Calculated properties

| crystal | symmetry | system | method | remark | ¹⁷⁷Hf Fermi contact hyperfine interaction [MHz] | ¹⁷⁷Hf anisotropic hyperfine parameter b (A∥ = a + 2b) [MHz] |
|---|---|---|---|---|---|---|
| monoclinic HfO2 | P2_1/c, No. 14 | titanium on the hafnium site neighboring scandium on the hafnium site, charge 0, spin 1/2, about C1 symmetry, nucleus: Hf with 7 O at 2.03 to 2.22 Å, 2.15 Å from the atom with the most spin | DD-PBE0 on HSE06 geometries | a lower, rearranged state exists; the isotropic part lacks core polarization | -17.4 | -0.65 |